1. Cu2ZnI4 in I-42m, (101) surface, 21.3 Å film: HSE06 mean distance to the nearest neighbour 2.607 Å, distance between the film's outermost nuclei 20.61 Å, shortest distance between two atoms 2.535 Å
2. CoPt3Ni3 in Imm2, (010) surface, 9.0 Å film: PBEsol mean distance to the nearest neighbour 2.482 Å, distance between the film's outermost nuclei 7.308 Å, shortest distance between two atoms 2.322 Å